Calculated properties

InSn2Se4 in I-42d / PBEsol / ΔEf: -0.40 eV/atom
Cu₂Ag₂O₃ in Fddd, N substituting for O (N_O) (next to 4 Cu), 1-in-12 replacement / r2SCAN (remark: doubtful) / substitution energy E_sub: 3.04 eV
sodium in Im-3m / PET-OMat-S (machine-learned potential) / compression modulus: 8 GPa [experiment: bulk modulus 6.42 GPa]
AuNi₃O in Pm-3m, N substituting for O (N_O), 1-in-7 replacement / HSE06 / density of electronic states g(E) within roughly 0.4 eV on either side of the Fermi level: 0.377 states/eV per atom